We ran revTPSS on Ni5AgP in P4/mmm, no. 123 and found that its DOS within ~0.2 eV of EF is 0.988 states/eV per atom. We ran rVV10 on AsSb2S4 in R-3m, no. 166 and found that its DOS within ~0.2 eV of EF is 0.392 states/eV per atom. We ran mBEEF on AuSi4Sb2 in C2/m, no. 12 (biaxially strained by -2% in the (001) plane) and found that its DOS within ~0.2 eV of EF is 0.260 states/eV per atom. We ran TPSS on MnIn2SnO6 in R3, no. 146 and found that its DOS within ~0.2 eV of EF is 0.232 states/eV per atom, its spin polarisation near the Fermi level is 96.60 % and its maximum spin magnetic moment on a single atom is 4.419 Bohr magnetons. When ScSi2 in I41/amd, no. 141 is calculated with r²SCAN-L, the DOS within ~0.2 eV of EF is 0.389 states/eV per atom. When Ti4W5 in P-3m1, no. 164 (biaxially strained by +2% in the (10-10) plane) is calculated with PBEsol, the DOS within ~0.2 eV of EF is 1.382 states/eV per atom, the E_strain is 9.346 meV/atom and the mean in-plane stress (negative in compression) is 4.833 GPa. When NbRu4Al3 in Cmmm, no. 65 is calculated with TPSS, the DOS within ~0.2 eV of EF is 0.454 states/eV per atom. We ran r2SCAN on Zr3Co2Cu3 in P-62m and found that its DOS within ~0.2 eV of EF is 0.852 states/eV per atom.